DFT results

mBEEF run on Ba₂SrZr₂PbO₉ (P3̄m1, #164) (remark: doubtful: the cell and its end members may not have kept one structure) finished: excess enthalpy over a mechanical mixture of P3̄m1 Ba₃Zr₂PbO₉ and P3̄m1 Sr₃Zr₂PbO₉ = 0.093 meV atom⁻¹